DFT results

Crystal & Space group & Case & Method & Remark & Result & experiment \\
\hline
Mg$_{2}$ScWO$_{6}$ & R3, rhombohedral & - & mBEEF & doubtful: it includes the strain energy of another functional's geometry & formation enthalpy -2.84 eV per atom & - \\
lead manganese tungstate & Fm$\bar{3}$m, cubic & - & WC & doubtful: it includes the strain energy of another functional's geometry & formation enthalpy -1.59 eV per atom & - \\
D022 TiAl3 & I4/mmm & - & HSE06 hybrid DFT & - & calculated energy gap 0.00 eV & TiAl3 (phase not stated): band gap = 0 eV (metallic, no gap) \\
CrV$_{3}$P$_{4}$ & Pm, monoclinic & (001) in-plane biaxial strain of -1% & HSEsol & - & volume 12.2 Å³/atom & - \\